First-principles data

crystal & system & functional & mean density of states in a window of roughly ±0.4 eV centred on E$_F$ [states/eV per atom] \\
\hline
C15 Co$_2$Nb & Si-on-Co substitution, 1-in-16 replacement & DFT-HSE06 & 0.747 \\